crystal, case, method, remark, result
single gas-phase pair of neutral B and Os atoms, "lowest electronic state found, classical scattering by the repulsive part of the potential, by centre-of-mass energy", scalar-relativistic MP2, not checked against measurements, momentum-transfer cross section (at 100 eV) 2.49 Å²; momentum-transfer cross section (at 300 eV) 1.48 Å²; momentum-transfer cross section (at 1000 eV) 0.720 Å²; momentum-transfer cross section (at 3000 eV) 0.330 Å²
single gas-phase pair of neutral H and Sr atoms, "lowest electronic state found, classical scattering by the repulsive part of the potential, by centre-of-mass energy", scalar-relativistic LDA, not checked against measurements, momentum-transfer cross section (at 100 eV) 1.11 Å²; momentum-transfer cross section (at 300 eV) 0.478 Å²; momentum-transfer cross section (at 1000 eV) 0.156 Å²; momentum-transfer cross section (at 3000 eV) 0.0493 Å²
single gas-phase pair of neutral Mo and Tl atoms, "lowest electronic state found, classical scattering by the repulsive part of the potential, by centre-of-mass energy", scalar-relativistic ωB97M-V, not checked against measurements, momentum-transfer cross section (at 100 eV) 5.64 Å²; momentum-transfer cross section (at 300 eV) 3.59 Å²; momentum-transfer cross section (at 1000 eV) 2.07 Å²; momentum-transfer cross section (at 3000 eV) 1.16 Å²
single gas-phase pair of neutral Cr and As atoms, "lowest electronic state found, classical scattering by the repulsive part of the potential, by centre-of-mass energy", scalar-relativistic PBE0, not checked against measurements, momentum-transfer cross section (at 100 eV) 3.76 Å²; momentum-transfer cross section (at 300 eV) 2.30 Å²; momentum-transfer cross section (at 1000 eV) 1.17 Å²; momentum-transfer cross section (at 3000 eV) 0.590 Å²
single gas-phase pair of neutral Be and Os atoms, "lowest electronic state found, classical scattering by the repulsive part of the potential, by centre-of-mass energy", scalar-relativistic Hartree-Fock, not checked against measurements, momentum-transfer cross section (at 100 eV) 2.39 Å²; momentum-transfer cross section (at 300 eV) 1.34 Å²; momentum-transfer cross section (at 1000 eV) 0.631 Å²; momentum-transfer cross section (at 3000 eV) 0.279 Å²
single gas-phase pair of neutral Li and Si atoms, "lowest electronic state found, classical scattering by the repulsive part of the potential, by centre-of-mass energy", scalar-relativistic r²SCAN, not checked against measurements, momentum-transfer cross section (at 100 eV) 1.36 Å²; momentum-transfer cross section (at 300 eV) 0.650 Å²; momentum-transfer cross section (at 1000 eV) 0.219 Å²; momentum-transfer cross section (at 3000 eV) 0.0659 Å²
single gas-phase pair of neutral Kr and Tl atoms, "lowest electronic state found, classical scattering by the repulsive part of the potential, by centre-of-mass energy", scalar-relativistic ωB97M-V, not checked against measurements, momentum-transfer cross section (at 100 eV) 5.49 Å²; momentum-transfer cross section (at 300 eV) 3.46 Å²; momentum-transfer cross section (at 1000 eV) 1.97 Å²; momentum-transfer cross section (at 3000 eV) 1.07 Å²
single gas-phase pair of neutral Be and Mo atoms, "lowest electronic state found, classical scattering by the repulsive part of the potential, by centre-of-mass energy", scalar-relativistic ωB97M-V, not checked against measurements, momentum-transfer cross section (at 100 eV) 2.20 Å²; momentum-transfer cross section (at 300 eV) 1.20 Å²; momentum-transfer cross section (at 1000 eV) 0.532 Å²; momentum-transfer cross section (at 3000 eV) 0.216 Å²
single gas-phase pair of neutral Al and Te atoms, "lowest electronic state found, classical scattering by the repulsive part of the potential, by centre-of-mass energy", scalar-relativistic MP2, not checked against measurements, momentum-transfer cross section (at 100 eV) 3.99 Å²; momentum-transfer cross section (at 300 eV) 2.37 Å²
single gas-phase pair of neutral Ne and Cs atoms, "lowest electronic state found, classical scattering by the repulsive part of the potential, by centre-of-mass energy", scalar-relativistic MP2, not checked against measurements, momentum-transfer cross section (at 100 eV) 3.63 Å²; momentum-transfer cross section (at 300 eV) 2.16 Å²; momentum-transfer cross section (at 1000 eV) 1.07 Å²
single gas-phase pair of neutral Cu and Pd atoms, "lowest electronic state found, classical scattering by the repulsive part of the potential, by centre-of-mass energy", scalar-relativistic ωB97M-V, not checked against measurements, momentum-transfer cross section (at 100 eV) 4.11 Å²; momentum-transfer cross section (at 300 eV) 2.59 Å²; momentum-transfer cross section (at 1000 eV) 1.42 Å²; momentum-transfer cross section (at 3000 eV) 0.780 Å²
an isolated pair of neutral N and Ru atoms, "lowest electronic state found, classical scattering by the repulsive part of the potential, by centre-of-mass energy", scalar-relativistic LDA, not checked against measurements, momentum-transfer cross section (at 100 eV) 2.31 Å²; momentum-transfer cross section (at 300 eV) 1.48 Å²; momentum-transfer cross section (at 1000 eV) 0.749 Å²; momentum-transfer cross section (at 3000 eV) 0.335 Å²